aqueous cleavage of the Si-Si bond of SiH2(NH2)-SiH3 (a cluster model of silicon-rich nitride) by water, pure water, 3 explicit water molecules added, via the associative pathway by ωB97M-V/C-PCM//B3LYP-D4 (remark: this method missed its lab check; in ωB97M-V/SMD it lies below a neighboring minimum, so is no barrier from that side) → Gibbs energy of the third transition state relative to the separated reactants (H transfer, 25 °C) 54.1 kJ/mol
the aqueous cleavage of the Si-C bond of Si(OH)3-CH3 (a cluster model of a low-k organosilicate) by acid hydrolysis with H3O⁺, 4 further explicit waters, etchant at 1 mol/L, dissociative path by r2SCAN-D4/SMD//B3LYP-D4 (remark: this method missed its lab check; no saddle was found, so a constrained structure stands in for it; probably too high, as the hydronium must stay beside the bond) → Gibbs energy of the third transition state relative to the separated reactants (Si-O forms and 2 H transfers, 25 °C) 132.2 kJ/mol
HF/HCl-induced Si–N scission in Si(CH3)2(NH2)-NHSiH3 (a cluster mimicking SiCN) in aqueous medium, associative mechanism, 3 additional explicit waters, preformed etchant complex at 1 mol/L by PBE0-D3(BJ)/SMD//B3LYP-D4 (remark: this method missed its lab check; the vibrations don't confirm a saddle) → Gibbs energy of the third transition state relative to the separated reactants (Si-N breaks, 25 °C) -52.8 kJ/mol
oxidation by H2O2 in the presence of F⁻ in water of the Si-C bond of Si(OH)F2-CH2SiH3, a molecular model of SiC or SiCO, stepwise oxidation mechanism, with 3 additional explicit waters, etchant as a preformed complex at 1 M by ωB97M-V/C-PCM//B3LYP-D4 (remark: this method missed its lab check; probably too high, as this functional overestimates saddles with a long O-O bond) → Gibbs energy of the third transition state relative to the separated reactants (C-O forms, Si-C breaks, O-O breaks and H transfer, 25 °C) 122.0 kJ/mol
scission of the Si-N bond of Si(NHSiH3)2(NH2)-NH2 (a Si3N4 model cluster) by H2PO4⁻ in aqueous solution, 3 extra explicit H2O, [etchant] = 1 M, associative pathway by LC-ωPBE-D3(BJ)/SMD//B3LYP-D4 (remark: this method missed its lab check) → Gibbs energy of the third transition state relative to the separated reactants (Si-N breaks, 25 °C) -10.8 kJ/mol, Gibbs energy of the product complex relative to the separated reactants (25 °C) -59.5 kJ/mol
aqueous cleavage of the Si-N bond of Si(SiH3)2(NH2)-NHSiH3 (a cluster model of silicon-rich nitride) by HF with H3O⁺, associative mechanism, 3 additional explicit waters, preformed etchant complex at 1 mol/L by LC-ωPBE-D3(BJ)/SMD//B3LYP-D4 (remark: this method missed its lab check; no saddle was found, so a constrained structure stands in for it) → Gibbs energy of the third transition state relative to the separated reactants (Si-N breaks, 25 °C) -30.9 kJ/mol
the aqueous cleavage of the Ge-O bond of GeF3-OSi(OH)3 (a cluster model of a silicate of Ge) by HF, 3 further explicit waters, etchant at 1 mol/L, associative path by ωB97M-V/C-PCM//B3LYP-D4 (remark: this method missed its lab check; in ωB97M-V/SMD it lies below a neighboring minimum, so is no barrier from that side) → Gibbs energy of the third transition state relative to the separated reactants (H transfer, 25 °C) -44.8 kJ/mol
Si–N bond cleavage in the silicon nitride cluster model Si(NH2)F2-N(SiH3)2 by HF with H3PO4 in aqueous solution, associative mechanism, 3 additional explicit waters, preformed etchant complex at 1 mol/L by ωB97M-V/SMD//B3LYP-D4 (remark: this method missed its lab check; in ωB97M-V/SMD it lies below a neighboring minimum, so is no barrier from that side) → Gibbs energy of the third transition state relative to the separated reactants (2 H transfers, 25 °C) -47.7 kJ/mol
aqueous acid attack by H3O⁺ on cluster-modeled GeO2 (Ge(OGeH3)2(OH)-OGeH3) with hydrolytic Ge-O bond rupture, 3 extra explicit H2O, [etchant] = 1 M, associative pathway by LC-ωPBE-D3(BJ)/SMD//B3LYP-D4 (remark: this method missed its lab check; probably too high, as the hydronium must stay beside the bond) → Gibbs energy of the third transition state relative to the separated reactants (Ge-O breaks, 25 °C) 50.4 kJ/mol, Gibbs energy of the product complex relative to the separated reactants (25 °C) 26.0 kJ/mol
H3PO4-aided aqueous reaction of water with the SiO2 model cluster SiF3-OSi(OH)F2 that breaks the Si–O bond, 3 extra explicit H2O, [etchant] = 1 M, associative pathway by LC-ωPBE-D3(BJ)/SMD//B3LYP-D4 (remark: this method missed its lab check; in ωB97M-V/SMD it lies below a neighboring minimum, so is no barrier from that side) → Gibbs energy of the third transition state relative to the separated reactants (H transfer, 25 °C) 26.8 kJ/mol
cleavage of the Sn–O bond by H2O2 (O–O bond retained) in water for the Sn(OH)3-OSn(OH)3 cluster model of SnO2, extra explicit waters: 3, etchant: 1 M, path: new group binds to the metal first by PBE0-D3(BJ)/SMD//B3LYP-D4 (remark: this method missed its lab check; includes the metal's uptake of water; the metal may hold too few waters; forms with a further bridge, which can be much lower, were left out) → Gibbs energy of the third transition state relative to the separated reactants (Sn-O breaks, 25 °C) -26.0 kJ/mol, Gibbs energy of the product complex relative to the separated reactants (25 °C) -39.0 kJ/mol
Si-H bond of SiF3-H broken by aqueous HF2⁻ in the presence of NH4⁺, associative mechanism, 3 additional explicit waters, preformed etchant complex at 1 mol/L by ωB97M-V/SMD//B3LYP-D4 (remark: this method missed its lab check; in ωB97M-V/SMD it lies below a neighboring minimum, so is no barrier from that side) → Gibbs energy of the third transition state relative to the separated reactants (Si-O breaks and H transfer, 25 °C) -8.4 kJ/mol
Ti–O bond-breaking step in the wet etching of TiO2 (modeled by the Ti(OH)3-OTi(OH)3 cluster) by aqueous HO2⁻ with retention of the etchant's O–O bond, extra explicit waters: 3, etchant: 1 M, path: new group binds to the metal first by r2SCAN-D4/SMD//B3LYP-D4 (remark: this method missed its lab check; in ωB97M-V/SMD it lies below a neighboring minimum, so is no barrier from that side; includes the metal's uptake of water; the metal may hold too few waters; forms with a further bridge, which can be much lower, were left out) → Gibbs energy of the third transition state relative to the separated reactants (H transfer, 25 °C) -59.2 kJ/mol
Sn–O bond-breaking step in the wet etching of SnO2 (modeled by the Sn(OH)3-OSn(OH)3 cluster) by aqueous HO2⁻ with retention of the etchant's O–O bond, extra explicit waters: 3, etchant: 1 M, path: new group binds to the metal first by PBE0-D3(BJ)/SMD//B3LYP-D4 (remark: this method missed its lab check; no saddle was found, so a constrained structure stands in for it; includes the metal's uptake of water; the metal may hold too few waters; forms with a further bridge, which can be much lower, were left out) → Gibbs energy of the third transition state relative to the separated reactants (Sn-O breaks, 25 °C) -86.1 kJ/mol
the aqueous cleavage of the Si-O bond of SiF3-OSi(OH)3 (a cluster model of SiO2) by water, 1 further explicit water, in pure water, associative path by LC-ωPBE-D3(BJ)/SMD//B3LYP-D4 (remark: this method missed its lab check; the vibrations don't confirm a saddle) → Gibbs energy of the third transition state relative to the separated reactants (H transfer, 25 °C) 48.9 kJ/mol
reaction of aqueous HF and H3O⁺ with the B(NH2)2–NHB(NH2)2 cluster (BN model) breaking the B–N bond, associative mechanism, 3 additional explicit waters, preformed etchant complex at 1 mol/L by ωB97M-V/C-PCM//B3LYP-D4 (remark: this method missed its lab check; in ωB97M-V/SMD it lies below a neighboring minimum, so is no barrier from that side) → Gibbs energy of the third transition state relative to the separated reactants (H transfer, 25 °C) -61.1 kJ/mol, Gibbs energy of the fourth transition state relative to the separated reactants (H transfer, 25 °C) -64.0 kJ/mol